DFT results

Within TM, CoHf2N (space group Cmcm) is found to have a DOS within ~0.2 eV of EF of 0.648 states/eV per atom.
V3Mo2 (space group R-3m) (-0.75% uniaxial strain along [0001]) was studied in TM, where its DOS within ~0.2 eV of EF equals 0.973 states/eV per atom, its strain energy equals 0.511 meV atom⁻¹ and its longitudinal stress in uniaxial tension (+) or compression (−) equals -1.010 GPa.
ScCu3 (space group P63/mmc) was studied in DFT (LDA), where its DOS within ~0.2 eV of EF equals 0.566 states/eV per atom.
Within DFT (PBEsol), ZrSi2 (space group P6422) (on the lattice of TaSi2) is found to have a DOS within ~0.2 eV of EF of 0.433 states/eV per atom.